First-principles data

a-Al2O3 on bixbyite-type In2O3(001), In atom (bonded to 6 O at 2.17 to 2.20 Å; 6.2 Å into the bixbyite In2O3 from the interface) in a stack | HSE06 ΔSCF (remark: atoms' shifts narrowly missed their lab check; one small model of the interface) | core-level In 3d binding-energy shift (relative to the mean line inside the bixbyite In2O3) -0.06 eV
amorphous InGaZnO4 generated with a cooling rate of 3 K/ps, In atom (neighbours O at 2.05, 2.10, 2.16, 2.20 and 2.30 Å; nearest metal Zn at 3.02 Å), pristine structure from quench run 8 | LAK ΔSCF on r2SCAN geometries (remark: not checked against measurements; a learned potential made the glass) | core-level In 3d binding-energy shift (relative to its element's mean in the defect-free film) 0.37 eV